DFT results

| formula | system | functional | remark | result |
|---|---|---|---|---|
| adsorbate-free Mo (110) facet | C atom (in C4H12NSi; bonded to 3 H and Si; C-Si 1.91 Å) of reacted SiMe3(NMe2) (split into C4H12NSi (on Mo) and CH3 (on Mo)), surface concentration Γ = 0.89 nm⁻² | r²SCAN+rVV10 | other products may be lower | minimum C–H bond length 1.09 Å; maximum C–H bond length 1.12 Å; height z (z = 0 at the top heavy atom of the adsorbate-free surface) 2.8 Å |
| adsorbate-free Rh (111) facet | C atom (bonded to 3 H and C; C-C 1.51 Å) of intact adsorbed acetylacetone (enol), surface concentration Γ = 1.01 nm⁻² | r²SCAN+rVV10 | - | minimum C–H bond length 1.09 Å; maximum C–H bond length 1.10 Å; height z (z = 0 at the top heavy atom of the adsorbate-free surface) 3.0 Å |
| bare (110) face of RuAl | C atom (bonded to 3 H and C; one of 3 alike) of intact adsorbed (2,4-dimethylpentadienyl)(ethylcyclopentadienyl)ruthenium, surface concentration Γ = 1.00 nm⁻² | r²SCAN+rVV10 | partly dissociated, with a bond stretched by over 18% | minimum C–H bond length 1.09 Å; maximum C–H bond length 1.10 Å; bond length d(C-C) 1.51 Å; height z (z = 0 at the top heavy atom of the adsorbate-free surface) 3.8 Å |
| bare α-Al2O3(0001) | C atom (in C4H10Ga; bonded to 3 H and C; C-C 1.53 Å) of reacted GaEt3 (split into C4H10Ga (on Al and O) and C2H5 (on Al)), coverage 0.73 per nm² | r²SCAN+rVV10 | other products may be lower | minimum C–H bond length 1.09 Å; maximum C–H bond length 1.11 Å; height z (z = 0 at the top heavy atom of the adsorbate-free surface) 2.5 Å |
| a-SiO₂ with CH₃ bonded to surface Si at 4.1 groups/nm² | C atom (in a molecule with no bond to the surface; bonded to 3 H and N; one of 4 alike) of intact adsorbed Zr(NEtMe)4, surface concentration Γ = 0.69 nm⁻² | r²SCAN+rVV10 | one small patch, and a learned potential made the glass | minimum C–H bond length 1.09 Å; maximum C–H bond length 1.10 Å; d(C–N) 1.45 Å; height z (z = 0 at the top heavy atom of the adsorbate-free surface) 3.6 Å |
| gaseous (diethylamino)silane (SiH3(NEt2)) | C atom (bonded to 2 H, N and C; one of 2 alike), isolated molecule | r²SCAN+rVV10 | - | minimum C–H bond length 1.09 Å; maximum C–H bond length 1.10 Å; d(C–N) 1.46 Å; bond length d(C-C) 1.53 Å |
| gaseous trimethylamine (NMe3) | C atom (bonded to 3 H and N; one of 3 alike), gas phase, single molecule | r²SCAN+rVV10 | - | minimum C–H bond length 1.09 Å; maximum C–H bond length 1.11 Å; d(C–N) 1.45 Å |
| gaseous triethoxyphosphine (P(OEt)3) | C atom (bonded to 2 H, O and C; one of 3 alike), gas phase, single molecule | r²SCAN+rVV10 | - | minimum C–H bond length 1.09 Å; maximum C–H bond length 1.10 Å; d(C–O) 1.44 Å; bond length d(C-C) 1.51 Å |
| bare Cu(111) | C atom (bonded to 3 H and N; one of 6 alike) of intact adsorbed HfCp(NMe2)3, coverage 0.67 per nm² | r²SCAN+rVV10 | - | minimum C–H bond length 1.09 Å; maximum C–H bond length 1.10 Å; d(C–N) 1.46 Å; height z (z = 0 at the top heavy atom of the adsorbate-free surface) 2.9 Å |
| adsorbate-free Ru (0001) facet | C atom (in C4H12N2Si; bonded to 3 H and N; one of 4 alike) of reacted SiH2(NMe2)2 (split into C4H13N2Si (on Ru) and H (on Ru)), surface concentration Γ = 0.99 nm⁻² | r²SCAN+rVV10 | other products may be lower | minimum C–H bond length 1.09 Å; maximum C–H bond length 1.10 Å; d(C–N) 1.46 Å; height z (z = 0 at the top heavy atom of the adsorbate-free surface) 4.1 Å |
| bare r-TiO₂(110) (rutile phase) | C atom (in C2H6N; bonded to 3 H and N; one of 2 alike) of the adsorbed product of the step SiMe3(NMe2) → SiMe3* + NMe2*, surface concentration Γ = 0.87 nm⁻² | r²SCAN+rVV10 | the product may have lower forms | minimum C–H bond length 1.09 Å; maximum C–H bond length 1.10 Å; d(C–N) 1.45 Å; height z (z = 0 at the top heavy atom of the adsorbate-free surface) 1.7 Å |
| bare, unpassivated (001) surface of the C54 polymorph of TiSi₂ | C atom (in C3H9Pt; bonded to 3 H and Pt, and to Ti of the surface; one of 2 alike) of reacted Pt(MeCp)Me3 (split into C3H9Pt (on Si and Ti) and C6H7 (on Ti)), surface concentration Γ = 0.64 nm⁻² | r²SCAN+rVV10 | the thin slab distorts; the surface is metastable, as it has a lower form; other products may be lower | minimum C–H bond length 1.09 Å; maximum C–H bond length 1.13 Å; d(C–Pt) 2.13 Å; C(adsorbate)-Ti(surface) bond distance 2.34 Å; height z (z = 0 at the top heavy atom of the adsorbate-free surface) 2.3 Å |
| AlN(10-10), with one NH2 on each top Al and one H on each top N | C atom (in C9H24HfN3; bonded to 3 H and N; one of 3 alike) of the adsorbed product of the step N-H* + Hf(NEtMe)4 → N-Hf(NEtMe)3* + HNEtMe, coverage 1.08 per nm² | r²SCAN+rVV10 | the product may have lower forms | minimum C–H bond length 1.09 Å; maximum C–H bond length 1.10 Å; d(C–N) 1.45 Å; height z (z = 0 at the top heavy atom of the adsorbate-free surface) 4.2 Å |
| adsorbate-free Ir (111) facet | C atom (in C2H6B; bonded to 3 H and B, and to Ir of the surface) of reacted BMe3 (split into C2H6B (on Ir) and CH3 (on Ir)), surface concentration Γ = 0.98 nm⁻² | r²SCAN+rVV10 | other products may be lower | minimum C–H bond length 1.09 Å; maximum C–H bond length 1.14 Å; d(C–B) 1.63 Å; C(adsorbate)-Ir(surface) bond distance 2.40 Å; height z (z = 0 at the top heavy atom of the adsorbate-free surface) 2.4 Å |
| bare (100) face of MgO | C atom (bonded to 3 H and N; one of 2 alike) of intact adsorbed HNMe2, surface concentration Γ = 0.71 nm⁻² | r²SCAN+rVV10 | - | minimum C–H bond length 1.09 Å; maximum C–H bond length 1.10 Å; d(C–N) 1.46 Å; height z (z = 0 at the top heavy atom of the adsorbate-free surface) 3.0 Å |
| adsorbate-free β-Si₃N₄(0001) | C atom (in C3H8N; bonded to 2 H, N and C) of the adsorbed product of the step Hf(NEtMe)4 → Hf(NEtMe)3* + NEtMe*, surface concentration Γ = 0.67 nm⁻² | r²SCAN+rVV10 | the surface is metastable, as it has a lower form; the product may have lower forms | minimum C–H bond length 1.09 Å; maximum C–H bond length 1.11 Å; d(C–N) 1.45 Å; bond length d(C-C) 1.53 Å; height z (z = 0 at the top heavy atom of the adsorbate-free surface) 1.9 Å |
| Si₀.₅Ge₀.₅(100)-(2×1) slab whose dimer atoms each carry one H | C atom (in C6H18HfN3; bonded to 3 H and N; one of 6 alike) of the adsorbed product of the step Si-H* + Hf(NMe2)4 → Si-Hf(NMe2)3* + HNMe2, surface concentration Γ = 0.82 nm⁻² | r²SCAN+rVV10 | one random arrangement of the alloy; the product may have lower forms | minimum C–H bond length 1.09 Å; maximum C–H bond length 1.10 Å; d(C–N) 1.44 Å; height z (z = 0 at the top heavy atom of the adsorbate-free surface) 4.7 Å |
| amorphous HfO2 with 6.7 OH per nm² | C atom (bonded to 2 H, C and Ga; one of 3 alike) of intact adsorbed GaEt3, coverage 0.84 per nm² | r²SCAN+rVV10 | one small patch, and a learned potential made the glass | minimum C–H bond length 1.09 Å; maximum C–H bond length 1.10 Å; bond length d(C-C) 1.53 Å; d(C–Ga) 2.00 Å; height z (z = 0 at the top heavy atom of the adsorbate-free surface) -0.4 Å |
| bare W(110) | C atom (bonded to 3 H and N; one of 3 alike) of intact adsorbed NMe3, coverage 0.88 per nm² | r²SCAN+rVV10 | - | minimum C–H bond length 1.09 Å; maximum C–H bond length 1.10 Å; d(C–N) 1.48 Å; height z (z = 0 at the top heavy atom of the adsorbate-free surface) 3.0 Å |
| bare Ge(100) in the p(2×2) buckled-dimer reconstruction | C atom (in C9H24HfN3; bonded to 3 H and C; C-C 1.52 Å) of the adsorbed product of the step Hf(NEtMe)4 → Hf(NEtMe)3* + NEtMe*, surface concentration Γ = 0.78 nm⁻² | r²SCAN+rVV10 | the product may have lower forms | minimum C–H bond length 1.09 Å; maximum C–H bond length 1.10 Å; height z (z = 0 at the top heavy atom of the adsorbate-free surface) 3.9 Å |
| gaseous N,N'-di-tert-butylacetamidine (HtBu-amd) | C atom (bonded to 3 H and C; C-C 1.52 Å), gas phase, single molecule | r²SCAN+rVV10 | - | minimum C–H bond length 1.08 Å; maximum C–H bond length 1.09 Å |
| bare non-crystalline InGaZnO₄ | C atom (bonded to 3 H and Ga; C-Ga 2.01 Å) of intact adsorbed GaMe3, surface concentration Γ = 0.86 nm⁻² | r²SCAN+rVV10 | one small patch, and a learned potential made the glass; at best metastable, as a reacted form is lower | minimum C–H bond length 1.09 Å; maximum C–H bond length 1.10 Å; height z (z = 0 at the top heavy atom of the adsorbate-free surface) 1.3 Å |
| H-terminated Si(100)-(2×1) (one H per dimer atom) | C atom (in C3H8N; bonded to 3 H and N) of the adsorbed product of the step Si-H* + Hf(NEtMe)4 → Si-NEtMe* + HfH(NEtMe)3, surface concentration Γ = 0.85 nm⁻² | r²SCAN+rVV10 | the product may have lower forms | minimum C–H bond length 1.09 Å; maximum C–H bond length 1.10 Å; d(C–N) 1.46 Å; height z (z = 0 at the top heavy atom of the adsorbate-free surface) 2.7 Å |
| hydroxylated wurtzite ZnO(0001) (5.6 bridging OH/nm²) | C atom (in C2H5O3Zn; bonded to 3 H and C) of the adsorbed product of the step O-ZnEt* + O3 → O-Zn(OOOEt)* (earlier: ZnEt2 binds at O-H and loses Et as C2H6), surface concentration Γ = 0.92 nm⁻² | r²SCAN+rVV10 | the slab has an unscreened polarization field; the product may have lower forms | minimum C–H bond length 1.09 Å; maximum C–H bond length 1.10 Å; bond length d(C-C) 1.51 Å; height z (z = 0 at the top heavy atom of the adsorbate-free surface) 1.8 Å |
| gaseous methylamine (MeNH2) | C atom (bonded to 3 H and N), gas phase, single molecule | r²SCAN+rVV10 | - | minimum C–H bond length 1.09 Å; maximum C–H bond length 1.10 Å; d(C–N) 1.46 Å |
| gaseous tris(dimethylamido)indium (In(NMe2)3) | C atom (bonded to 3 H and N; one of 6 alike), gas phase, single molecule | r²SCAN+rVV10 | - | minimum C–H bond length 1.09 Å; maximum C–H bond length 1.10 Å; d(C–N) 1.45 Å |
| clean CoSi₂(111) with the surface stacking sequence Si/Co/Si | C atom (bonded to 3 H and N; C-N 1.49 Å; one of 8 alike) of intact adsorbed Ta(NMe2)5, surface concentration Γ = 0.91 nm⁻² | r²SCAN+rVV10 | at best metastable, as a reacted form is lower | minimum C–H bond length 1.08 Å; maximum C–H bond length 1.09 Å; height z (z = 0 at the top heavy atom of the adsorbate-free surface) 2.6 Å |
| bare (100) face of TiN | C atom (in C3H7Cl2Si; bonded to 3 H and C) of reacted Si(nPr)Cl3 (split into C3H7Cl2Si (on Ti) and Cl (on Ti)), surface concentration Γ = 0.86 nm⁻² | r²SCAN+rVV10 | other products may be lower | minimum C–H bond length 1.09 Å; maximum C–H bond length 1.10 Å; bond length d(C-C) 1.53 Å; height z (z = 0 at the top heavy atom of the adsorbate-free surface) 3.3 Å |
| hydroxylated hexagonal La₂O₃(0001) surface at a coverage of 10.0 OH nm⁻² | C atom (in C3H9Si; bonded to 3 H and Si; one of 3 alike) of the adsorbed product of the step O-H* + SiMe3(NMe2) → O-SiMe3* + HNMe2, surface concentration Γ = 0.83 nm⁻² | r²SCAN+rVV10 | one of several forms of this termination; the surface is metastable, as it has a lower form; the product may have lower forms | minimum C–H bond length 1.09 Å; maximum C–H bond length 1.10 Å; d(C–Si) 1.88 Å; height z (z = 0 at the top heavy atom of the adsorbate-free surface) 1.7 Å |
| gaseous tris(dimethylamino)phosphine (P(NMe2)3) | C atom (bonded to 3 H and N; one of 6 alike), gas phase, single molecule | r²SCAN+rVV10 | - | minimum C–H bond length 1.09 Å; maximum C–H bond length 1.10 Å; d(C–N) 1.45 Å |
| hydroxylated m-ZrO₂(-111) at a bridging OH coverage of 4.5 nm⁻² | C atom (in C2H3O2; bonded to 3 H and C) of reacted acetic acid (split into C2H3O2 (on Zr) and H (on O)), surface concentration Γ = 0.75 nm⁻² | r²SCAN+rVV10 | other products may be lower | minimum C–H bond length 1.09 Å; maximum C–H bond length 1.10 Å; bond length d(C-C) 1.51 Å; height z (z = 0 at the top heavy atom of the adsorbate-free surface) 1.4 Å |